Computed values

r2SCAN run on Ta2IrCu [No. 139] finished: ΔHf = -0.23 eV atom⁻¹
rev-vdW-DF2 run on Mg3HgSe4 [P-43m] finished: ΔHf = -0.93 eV atom⁻¹